We ran r2SCAN meta-GGA on tetragonal Y2PdAg (P4/mmm, #123) (remark: without LO-TO splitting) and found that its highest zone-center phonon frequency is 173 cm-1. When trigonal VTiSiC3 (P3m1, #156) (1.5 GPa) is calculated with PET-OMat-S (machine-learned potential), the lowest optical phonon at the zone centre (negative if imaginary) is 99.21 cm⁻¹. We ran DFT (PBEsol) on Zr2VMo (Fm-3m) (remark: not the ground state) and found that its volume is 18.1 Å³/atom. We ran DFT (PBEsol) on InAlSe2 (R3m) and found that its formation energy is -0.61 eV/atom. We ran PET-OMat-S (machine-learned potential) on tetragonal TiZnIn2 (P4/mmm, #123) (remark: without LO-TO splitting) and found that its highest zone-center phonon frequency is 223 cm-1. We ran WC on hexagonal ordered Ga0.875Al0.125 (P-6m2, #187) (remark: doubtful: it includes the strain energy of another functional's geometry) and found that its formation energy is 0.02 eV/atom. We ran r2SCAN meta-GGA on orthorhombic ordered Ga0.4Al0.6P0.6As0.4 (Imm2, #44) (3 GPa) and found that its longest distance from Al to its first shell of neighbours is 2.419 Å and its change in volume is -3.305 %. We ran r2SCAN+D3(BJ) on orthorhombic Cd2SnO4 (remark: doubtful: it includes the strain energy of another functional's geometry) and found that its formation energy is -1.59 eV/atom.